With one-shot HSE06 on r2SCAN+rVV10 orbitals and geometries, we obtain for an unsupported (011) nanosheet comprising 7 cationic layers of antipolar Pbca-HfO2 (orientation given in the axes of a 10.0 × 5.2 × 5.0 Å cell, both faces clean) (remark: not checked against measurements; the k-mesh can miss a band edge) an average bulk-based EA of the two surfaces of 1.73 eV.

Calculations on a free-standing (101) film of 6 cation layers cut from rutile (P42/mnm) TiO2 (at +2% biaxial strain, bare) with HSE06 on r2SCAN+rVV10 geometries (remark: not checked against measurements; the k-mesh can miss a band edge) yield an average bulk-based EA of the two surfaces of 4.11 eV.

Calculations on an isolated slab with 6 metal-atom layers built from bulk P21/c Hf0.5Zr0.5O2 in the (001) orientation (4 H2O adsorbed on each side of the slab per 27 Å² cell, alternating Hf and Zr cation planes) with r2SCAN+rVV10 (remark: not checked against measurements; some molecules are loosely bound and turn easily; sensitive to the arrangement of H; the k-mesh can miss a band edge) yield an electron affinity (EA) from the bulk conduction band minimum, higher-vacuum-level face of 2.44 eV and an E_vac − E_CBM(bulk) at the face with the lower vacuum level of 1.01 eV.

With r2SCAN+rVV10, we obtain for an unsupported (100) nanosheet comprising 6 cationic layers of antipolar Pbca-ZrO2 (hkl for a 10.1 × 5.3 × 5.1 Å cell, ε_biax = +1.5%, bare) (remark: not checked against measurements; the k-mesh can miss a band edge) an average bulk-based EA of the two surfaces of 3.59 eV.